Simulation summary

crystal  symmetry  theory  remark  result
Ag1 N2 Ti3  P63/mmc, hexagonal  MACE-MPA-0 (machine-learned potential)  -  G_H 69.93 GPa; Young's modulus (Voigt–Reuss–Hill average) 183.0 GPa; second-order elastic constant C11 290.8 GPa; second-order elastic constant C12 92.37 GPa; second-order elastic constant C13 104.5 GPa; second-order elastic constant C33 252.5 GPa
Hg2 Se2 Sn1 Te1  Imm2, orthorhombic  GGA-PBEsol  -  G_H 12.16 GPa; Young's modulus (Voigt–Reuss–Hill average) 31.20 GPa; ν (Hill average) 0.283; aggregate compressional wave velocity V_P 2.244 km s⁻¹; polycrystalline transverse sound velocity 1.235 km s⁻¹; Debye temperature from elastic constants 135.0 K
Hf3PdAg2  P4/mmm  PET-OMat-S (machine-learned potential)  doubtful: it relaxed to a cell whose proportions differ from the given one's by over 8%  G_H 23.76 GPa; Young's modulus (Voigt–Reuss–Hill average) 67.00 GPa; second-order elastic constant C11 136.7 GPa; second-order elastic constant C12 116.8 GPa; second-order elastic constant C13 118.8 GPa; second-order elastic constant C33 135.3 GPa
Al5 As6 In1  R3, rhombohedral  r²SCAN  -  G_H 40.97 GPa; Young's modulus (Voigt–Reuss–Hill average) 103.5 GPa; second-order elastic constant C11 132.9 GPa; second-order elastic constant C12 49.65 GPa; second-order elastic constant C13 34.25 GPa
Ag1 Bi1 Br2 S1  Cmcm, orthorhombic  PET-OMAD-S (machine-learned potential)  -  G_H 18.06 GPa; Young's modulus (Voigt–Reuss–Hill average) 47.64 GPa; ν (Hill average) 0.319; aggregate compressional wave velocity V_P 3.182 km s⁻¹; polycrystalline transverse sound velocity 1.640 km s⁻¹; Debye temperature from elastic constants 186.6 K
ordered RbMg0.5Cd0.5F3  Fm-3m, cubic  vdW-DF-C09  -  G_H 33.16 GPa; Young's modulus (Voigt–Reuss–Hill average) 84.94 GPa; second-order elastic constant C11 126.8 GPa; second-order elastic constant C12 33.47 GPa; second-order elastic constant C44 26.30 GPa
Ga1 Nb6 Pt1  Pm-3, cubic  PET-OMat-S (machine-learned potential)  -  G_H 60.09 GPa; Young's modulus (Voigt–Reuss–Hill average) 160.8 GPa; second-order elastic constant C11 292.9 GPa; second-order elastic constant C12 101.4 GPa; second-order elastic constant C44 43.58 GPa; ν (Hill average) 0.338
Cd2 Hg1 Se2 Te1  Cm, monoclinic  Stillinger-Weber (force field)  -  G_H 23.00 GPa; Young's modulus (Voigt–Reuss–Hill average) 59.63 GPa; ν (Hill average) 0.296; aggregate compressional wave velocity V_P 3.465 km s⁻¹; polycrystalline transverse sound velocity 1.865 km s⁻¹; Debye temperature from elastic constants 200.0 K
ordered SrAuAs0.75P0.25  Imm2, orthorhombic  GGA-PBEsol  -  G_H 21.78 GPa; Young's modulus (Voigt–Reuss–Hill average) 56.05 GPa; highest Gamma-point phonon wavenumber of the calculated cell 309.4 cm-1; ΔE_mix vs. Cmc21 SrAuP and Cmc21 SrAuAs 0.874 meV/atom; ν (Hill average) 0.287; aggregate compressional wave velocity V_P 3.065 km s⁻¹
ordered AlP0.75As0.25  P-4m2, tetragonal  PET-OMat-S (machine-learned potential)  -  G_H 45.01 GPa; Young's modulus (Voigt–Reuss–Hill average) 113.3 GPa; second-order elastic constant C11 146.9 GPa; second-order elastic constant C12 30.87 GPa; second-order elastic constant C13 57.75 GPa; second-order elastic constant C33 119.0 GPa
Ag2ZnSiS2Se2  C2  MACE-MPA-0 (machine-learned potential)  -  G_H 16.15 GPa; Young's modulus (Voigt–Reuss–Hill average) 43.80 GPa; highest Gamma-point phonon wavenumber of the calculated cell 448.5 cm-1; ν (Hill average) 0.356; aggregate compressional wave velocity V_P 3.899 km s⁻¹; polycrystalline transverse sound velocity 1.844 km s⁻¹
Zr2AuAl3  R-3m  EAM (force field)  -  G_H 26.60 GPa; Young's modulus (Voigt–Reuss–Hill average) 74.05 GPa; second-order elastic constant C11 152.8 GPa; second-order elastic constant C12 99.60 GPa; second-order elastic constant C13 92.69 GPa; second-order elastic constant C33 150.2 GPa
Cu1 Ta8  I4/mmm, tetragonal  PET-OMat-S (machine-learned potential)  -  G_H 48.90 GPa; Young's modulus (Voigt–Reuss–Hill average) 134.8 GPa; second-order elastic constant C11 234.1 GPa; second-order elastic constant C12 164.8 GPa; second-order elastic constant C13 156.6 GPa; second-order elastic constant C33 239.5 GPa
CsRb2GaF6  P-1  r²SCAN  -  G_H 7.18 GPa; Young's modulus (Voigt–Reuss–Hill average) 20.08 GPa; highest Gamma-point phonon wavenumber of the calculated cell 518.5 cm-1; ΔE_mix vs. P-1 Rb3GaF6 and P-1 Cs3GaF6 21.68 meV/atom; ν (Hill average) 0.399; aggregate compressional wave velocity V_P 3.204 km s⁻¹
ZrAu2  I4/mmm  PET-OMAD-S (machine-learned potential)  -  G_H 38.93 GPa; Young's modulus (Voigt–Reuss–Hill average) 107.6 GPa; second-order elastic constant C11 166.3 GPa; second-order elastic constant C12 157.1 GPa; second-order elastic constant C13 117.5 GPa; second-order elastic constant C33 267.0 GPa
In3 Sb2 Te6 Y1  Cm, monoclinic  PET-OMAD-S (machine-learned potential)  -  G_H 13.46 GPa; Young's modulus (Voigt–Reuss–Hill average) 34.84 GPa; highest Gamma-point phonon wavenumber of the calculated cell 155.9 cm-1; ΔE_mix vs. R3m InYTe2 and R3m InSbTe2 15.27 meV/atom; ν (Hill average) 0.294; aggregate compressional wave velocity V_P 2.727 km s⁻¹
Ba1 Rh2 Sb1  R-3m, rhombohedral  MACE-MPA-0 (machine-learned potential)  -  G_H 31.10 GPa; Young's modulus (Voigt–Reuss–Hill average) 80.25 GPa; second-order elastic constant C11 138.0 GPa; second-order elastic constant C12 58.19 GPa; second-order elastic constant C13 32.07 GPa; second-order elastic constant C33 82.07 GPa
ordered Sr0.5Ca0.5AuAl  P-3m1, trigonal  SevenNet-0 (machine-learned potential)  -  G_H 16.29 GPa; Young's modulus (Voigt–Reuss–Hill average) 43.71 GPa; second-order elastic constant C11 90.06 GPa; second-order elastic constant C12 51.87 GPa; second-order elastic constant C13 34.49 GPa; second-order elastic constant C33 41.68 GPa
Bi2 Ir1 Li1 O6  R3, rhombohedral  MACE-MPA-0 (machine-learned potential)  -  G_H 27.06 GPa; Young's modulus (Voigt–Reuss–Hill average) 65.98 GPa; second-order elastic constant C11 113.0 GPa; second-order elastic constant C12 56.11 GPa; second-order elastic constant C13 12.22 GPa; second-order elastic constant C33 37.66 GPa
Si2SSe3  C2  PET-OMat-S (machine-learned potential)  -  G_H 13.37 GPa; Young's modulus (Voigt–Reuss–Hill average) 32.64 GPa; ν (Hill average) 0.221; aggregate compressional wave velocity V_P 3.328 km s⁻¹; polycrystalline transverse sound velocity 1.993 km s⁻¹; Debye temperature from elastic constants 219.6 K
Co1 Fe2 Ta2 V1  C2/m, monoclinic  PET-OMat-S (machine-learned potential)  -  G_H 81.93 GPa; Young's modulus (Voigt–Reuss–Hill average) 215.3 GPa; highest Gamma-point phonon wavenumber of the calculated cell 348.8 cm-1; ΔE_mix vs. R-3m Ta2VFe3 and R-3m Ta2VCo3 -1.125 meV/atom; ν (Hill average) 0.314; aggregate compressional wave velocity V_P 4.985 km s⁻¹
Br1 Sc1 Te1  C2/m, monoclinic  MACE-MPA-0+D3(BJ) (machine-learned potential)  -  G_H 9.61 GPa; Young's modulus (Voigt–Reuss–Hill average) 24.77 GPa; ν (Hill average) 0.288
Au1 Cs2 Na1 O1  P4/mmm, tetragonal  MACE-MPA-0 (machine-learned potential)  -  G_H 8.96 GPa; Young's modulus (Voigt–Reuss–Hill average) 22.88 GPa; second-order elastic constant C11 27.50 GPa; second-order elastic constant C12 8.61 GPa; second-order elastic constant C13 9.37 GPa; second-order elastic constant C33 49.41 GPa
Bi2 Cd1 Eu2  Cmc21, orthorhombic  PET-OMat-S (machine-learned potential)  -  G_H 16.48 GPa; Young's modulus (Voigt–Reuss–Hill average) 41.39 GPa; ν (Hill average) 0.255; aggregate compressional wave velocity V_P 2.486 km s⁻¹; polycrystalline transverse sound velocity 1.425 km s⁻¹; Debye temperature from elastic constants 145.3 K
Pd1 Si5 W4  P4/mmm, tetragonal  PET-MAD-S 1.6 (machine-learned potential)  -  G_H 65.58 GPa; Young's modulus (Voigt–Reuss–Hill average) 178.8 GPa; second-order elastic constant C11 273.2 GPa; second-order elastic constant C12 159.1 GPa; second-order elastic constant C13 209.2 GPa; second-order elastic constant C33 269.4 GPa
Ca1 Pd2 Zr2  I4/mmm, tetragonal  PET-OMAD-S (machine-learned potential)  -  G_H 21.18 GPa; Young's modulus (Voigt–Reuss–Hill average) 59.02 GPa; second-order elastic constant C11 114.9 GPa; second-order elastic constant C12 72.74 GPa; second-order elastic constant C13 83.71 GPa; second-order elastic constant C33 122.3 GPa
Cl1 Cu1 O2 Sr2  R-3m, rhombohedral  r²SCAN  -  G_H 20.75 GPa; Young's modulus (Voigt–Reuss–Hill average) 55.41 GPa; second-order elastic constant C11 89.77 GPa; second-order elastic constant C12 45.97 GPa; second-order elastic constant C13 36.15 GPa
Al2 O9 Sr3 Zr1  P-3m1, trigonal  MACE-MPA-0 (machine-learned potential)  -  G_H 67.73 GPa; Young's modulus (Voigt–Reuss–Hill average) 176.8 GPa; second-order elastic constant C11 240.2 GPa; second-order elastic constant C12 105.2 GPa; second-order elastic constant C13 111.5 GPa; second-order elastic constant C33 226.8 GPa
As2 B4 In1 P3  Imm2, orthorhombic  PET-OMAD-S (machine-learned potential)  -  G_H 85.48 GPa; Young's modulus (Voigt–Reuss–Hill average) 208.6 GPa; ν (Hill average) 0.220; empirically estimated Vickers hardness 12.91 GPa; aggregate compressional wave velocity V_P 7.210 km s⁻¹; polycrystalline transverse sound velocity 4.319 km s⁻¹
Cd3Zn4Se7  R3m  SevenNet-l3i5 (machine-learned potential)  -  G_H 17.06 GPa; Young's modulus (Voigt–Reuss–Hill average) 45.93 GPa; second-order elastic constant C11 74.65 GPa; second-order elastic constant C12 36.44 GPa; second-order elastic constant C13 33.87 GPa; second-order elastic constant C33 90.58 GPa
Br2 Cl1 Cs3 I3 K3  Cm, monoclinic  PET-OMAD-S (machine-learned potential)  -  G_H 5.54 GPa; Young's modulus (Voigt–Reuss–Hill average) 14.39 GPa; highest Gamma-point phonon wavenumber of the calculated cell 109.9 cm-1; ΔE_mix vs. R3m CsKBrI and R3m CsKClI 0.856 meV/atom; ν (Hill average) 0.298; aggregate compressional wave velocity V_P 2.354 km s⁻¹
Cu2 Ge1 Se3 Te1 Zn1  Cm, monoclinic  PET-OMat-S+D3(BJ) (machine-learned potential)  -  G_H 24.85 GPa; Young's modulus (Voigt–Reuss–Hill average) 65.94 GPa; ν (Hill average) 0.327; aggregate compressional wave velocity V_P 4.105 km s⁻¹; polycrystalline transverse sound velocity 2.083 km s⁻¹; Debye temperature from elastic constants 245.1 K